Calculated properties

r2SCAN+rVV10 predicts that a vacuum-separated ZrO$_{2}$ (110) slab containing 8 cation planes and constructed from the tetragonal structure (space group P42/nmc) (indices defined for lattice constants 3.6, 3.6, 5.2 Å, nothing adsorbed) (remark: not checked against measurements; it may have no barrier to the lower form; only metastable) has a surface stress σ$_{s}$ parallel to the 5.08 Å side of the cell (+ tensile, − compressive) of 4.23 N/m, a τ$_{⊥}$ (surface stress normal to the 5.08 Å cell edge, tension positive) of 8.29 N/m and an absolute shear surface stress along the 5.08 Å lattice vector of 0.05 N/m.